DFT results

- Sn3Si3C8 (R3m), at 4.5 GPa: PBEsol density of states within about 0.4 eV of the Fermi level 0.058 states/eV per atom
- GaBr2I (C2/m): rev-vdW-DF2 volume 30.6 Å³/atom